{"compound": "TiVRuSn", "space_group": "F-43m", "system": "(110) surface, 8.9 Å film", "method": "HSE06", "computed energy band gap [eV]": 0.0}
{"compound": "Sc4Ir2Si (scandium iridium silicide)", "system": "(0001)-oriented film, film thickness ~15 Å, plane indexed on the ordered lattice, Ti replacing the outermost Sc atoms", "method": "LDA", "computed energy band gap [eV]": 0.0}